Simulation summary

With ωB97X-D3(BJ), we obtain for gaseous SnH2Cl⁻ (singlet, anion of: chlorodihydridotin) a distance from central Sn to ligand H of 1.788 angstrom, a R_Sn–Cl of 2.511 angstrom, a Cl–Sn–H angle of 94 ° and a hydrogen–tin–hydrogen angle of 92 °. Calculations on Nb4NiSi (P4/mcc) (r2SCAN structure) with r²SCAN+SOC yield a ballistic conductance per unit area across the (001) plane of 0.578 ×10¹⁵ S/m², a ballistic conductance per unit area across the (100) plane of 0.355 ×10¹⁵ S/m², a ballistic conductance per unit area across the (110) plane of 0.363 ×10¹⁵ S/m², a ballistic conductance per unit area across the (101) plane of 0.509 ×10¹⁵ S/m² and a ballistic conductance per unit area across the (111) plane of 0.473 ×10¹⁵ S/m². With HISS, we obtain for O-vacancy defect near the interface of an amorphous Al2O3 film on amorphous InGaZnO4 (0.7 Å deep in a-InGaZnO4, measured from interface 2) (remark: one site in one model; a metastable level in HSE06; the same calculation in HSE06 missed its lab check) a +1/0 trap level above the valence band edge of amorphous InGaZnO4 of 2.38 eV. With r²SCAN, we obtain for an H atom (neighbours In at 1.74 Å (which has 5 O); nearest O at 2.88 and 2.96 Å) at interstitial H (charge -1; as H on metal; nearest metals In at 1.7 Å, In at 3.1 Å, In at 3.3 Å, Ga at 3.6 Å and Zn at 3.7 Å) in non-crystalline In–Ga–Zn oxide with [In]:[Ga]:[Zn] = 3:1:2 (remark: such values missed their lab check, which had only other elements; a learned potential made the glass; usually not the lowest form at this charge) a ²H quadrupole coupling constant C_Q of 0.056 MHz and a η (EFG) of 0.04. Calculations on the cyclo[CH(SiI3)CHCHCHCH] ring on Si-terminated MoSi2(112) (tetragonal phase) with detailed balance with unit sticking on r²SCAN+rVV10//rev-vdW-DF2 (remark: the same calculation in rev-vdW-DF2 missed its lab check on binding energies) yield a log10 of the desorption rate constant in s⁻¹ at 200 °C of -3.3, a log10 of the desorption rate constant in s⁻¹ at 300 °C of 0.8 and a log10 of the desorption rate constant in s⁻¹ at 400 °C of 3.6. Calculations on a Ga atom (bonded to 4 O; 3.44 Å from the defect) at an O vacancy (charge 0; the missing O was bonded to 2 Ga and 2 Zn; nearest metals Ga at 1.4 Å, Ga at 1.6 Å, Zn at 2.1 Å, Zn at 2.6 Å and Ga at 3.4 Å) in amorphous gallium zinc oxide with an atomic Ga:Zn ratio of 2:1 with HSE06 on r²SCAN geometries (remark: such values missed their lab check; a learned potential made the glass; the sign means little, as η is near 1) yield a C_Q(⁷¹Ga) of -9.0 MHz. Calculations on L10 PdZn (r²SCAN geometry) with HSE06 + Boltzmann transport with a constant mean free path (remark: the same calculation in r2SCAN missed its lab check; the mean Hall coefficient's sign depends on the scattering that is assumed; so anisotropic that a polycrystal's value can lie far from the mean) yield an ordinary R_H (B ∥ a, B → 0, 295 K) of -0.400 ×10⁻¹⁰ m³/C, a low-field ordinary R_H (295 K, H ∥ c) of 1.01 ×10⁻¹⁰ m³/C and an ordinary R_H at 295 K (low-field limit, directional average, negative if electron-like) of 0.071 ×10⁻¹⁰ m³/C. With r²SCAN+rVV10, we obtain for MgCp2 adsorbed on fluorinated monoclinic HfO2(001), with 7.6 bridging F per nm² (coverage 0.95 per nm², intact) (remark: partly dissociated, with a bond stretched by over 18%; one of several forms of this termination; the surface is metastable, as it has a lower form) a slab deformation energy of 0.57 eV, an adsorbate deformation energy of 1.48 eV, an interaction energy of the deformed adsorbate and surface of -3.65 eV and an adsorption energy contribution from nonlocal vdW correlation of -0.69 eV. With HSE06 on r²SCAN geometries (VASP), we obtain for Y on In's site at the intrinsic stacking fault on (111) in InAs (F-43m) (charge 0) (remark: not checked against measurements) a ΔE_seg (site adjacent to the fault plane, nearest position, negative = segregation favored) of -0.102 eV. With ωB97M-V//ωB97X-D3(BJ), we obtain for the pre-reactive complex of MoO2F2 and HCHO in their gas-phase addition to form Mo(HCOO)(OH)F2 (spin multiplicity 1) (remark: not checked against measurements) a H − H(separated reactants) at 298 K of -43.5 kJ mol⁻¹. With LC-ωPBE-D3(BJ)/SMD//B3LYP-D4, we obtain for the aqueous reaction HOOCCOOH + Zn(OH)(OIn(OH)2(H2O))(H2O)2 → Zn(OH)(OC(O)(C(O)(OH)))(H2O)2 + In(OH)3(H2O) (1 molar in pure water, molecules treated as undissociated, explicit solvent omitted) (remark: checked against only a few measurements) a reaction free energy at 25 °C of -13.8 kJ mol⁻¹. With r²SCAN, we obtain for an In atom (bonded to 6 O; 2.99 Å from the defect) at interstitial H (charge +1; as a hydroxyl; nearest metals Ga at 2.4 Å, Zn at 2.7 Å, In at 2.7 Å, Ga at 2.8 Å and In at 3.0 Å) in amorphous In-Ga-Zn oxide (In:Ga:Zn = 1:2:1) (remark: such values missed their lab check, which had only other elements; a learned potential made the glass) a C_Q (e²qQ/h) of ¹¹⁵In of 134 MHz and a η (EFG) of 0.31. Calculations on hexagonal wurtzite AlN having Be on 12.5% of its cation sites and compensating vacancies on 4.17% of its N sites (fully relaxed Al42Be6N46 supercell, one special quasi-random structure) with DFT-LDA (remark: not checked against measurements) yield a lattice constant a of 3.074 angstrom and a cell parameter c of 4.906 angstrom. With r²SCAN, we obtain for interstitial silicon in B4C (boron carbide) (Cm) a nearest-neighbour Si–C distance, charge state +4 of 1.83 angstrom, a nearest-neighbour Si–C distance, charge state +2 of 1.91 angstrom and a nearest-neighbour Si–B distance, charge state -1 of 1.82 angstrom. With DD-PBE0 on HSE06 geometries, we obtain for silicon-site gallium in 4H-silicon carbide (P63mc) (4H polytype, charge 0, spin 1/2, on the hexagonal site of Si, about C1 symmetry, nucleus: Si with 4 C at 1.87 to 1.91 Å, 1.87 Å from the atom with the most spin) a spin density integrated over the atom's Voronoi cell of 0.008 electrons. With rev-vdW-DF2//r²SCAN+rVV10, we obtain for the reaction Zr(NMe2)4 → Zr(NMe2)3* + NMe2* (Zr(NMe2)4 = tetrakis(dimethylamido)zirconium) at a full inhibitor layer of (dimethylamino)trimethylsilane (bound by SiMe3(NMe2) → SiC5H14N* + ½ H2; 2.0 per nm²) on bare W(110) (1.48 nm² cell) (remark: not checked against measurements; other bonds change too; the inhibitors move aside, over an unknown barrier) an apparent activation energy relative to the separated reactants of 0.97 eV, an activation energy E_a referenced to the adsorbed state of 1.55 eV, a ΔE_TS, inhibited minus uninhibited surface, each at its best site of 4.13 eV and an adsorbed-product state energy with respect to the isolated reactants of 0.28 eV. Calculations on Ga(iPr)3 adsorbed on hydroxylated α-Al2O3(0001), with 15.3 bridging OH per nm² (molecular adsorbate, areal density 0.73 nm⁻²) with r²SCAN+rVV10 yield a slab deformation energy of 0.17 eV, an adsorbate deformation energy of 0.54 eV, an interaction energy of the deformed adsorbate and surface of -1.84 eV and an adsorption energy contribution from nonlocal vdW correlation of -0.70 eV. Calculations on the gas-phase reaction Ge(dmae)2 → Ge(dmae) + dmae (dmae: 2-dimethylaminoethoxo) with ωB97M(2)//PBE0-D3(BJ) (remark: not checked against measurements) yield a bond-breaking enthalpy at 298 K of 407.7 kJ mol⁻¹. With ωB97X-D3(BJ), we obtain for gaseous Ir(NMe2)2 (name: bis(dimethylamido)iridium) a stockholder (Hirshfeld) charge on Ir of 0.08 e, a Hirshfeld charge on each NMe2 ligand of -0.04 e, a Hirshfeld ρ_s(Ir) of 0.98 and a Hirshfeld spin population ρ_s of each NMe₂ ligand of 0.01. Calculations on gallium-site tungsten in zinc-blende gallium phosphide (F-43m) (q = +1, 2 unpaired spins) with HSE (remark: from a small supercell, whose images affect the defect strongly) yield a W self-force constant (same in all directions) of 19.6 eV/Å². Calculations on the product complex of the gas-phase ligand exchange Mo(CH2CHCH2)Cp(CO)2 + SiH2Cl2 → MoCpCl(CO)2 + SiH2ClCH2CHCH2 (singlet) with ωB97X-D3(BJ) yield a S_rel (298 K, 1 bar, separated reactants as zero) of -169.7 J/(mol K) and a sum of Hirshfeld atomic charges Σq over the fragment from reactant 1 of 0.27 e. With optB88-vdW//rev-vdW-DF2, we obtain for CHNHCHC adsorbed on the Ni(111) surface (remark: the same calculation in rev-vdW-DF2 missed its lab check) a formation energy E_f with respect to gaseous CH4, NH3 and H2 of 3.90 eV. With HSE, we obtain for a nitrogen–gallium divacancy in wurtzite gallium nitride (total magnetic moment 2 μB for q = +2 and 1 μB for q = +1) a mass-weighted lattice relaxation ΔQ between the +2 and +1 charge states of 1.79 amu^½ Å and a largest single-atom relaxation between charge states +2 and +1 of 0.14 angstrom. With optB88-vdW//rev-vdW-DF2, we obtain for the (0 0 1) surface plane of PtSi (platinum silicide) (Pnma) (outer planes as cut: Pt/Si/Si/Pt at depths of 0.0/0.7/1.7/2.3 Å, axes: 5.7 × 3.6 × 6.0 Å) (remark: not checked against measurements) a specific surface energy of 1.9 J m-2.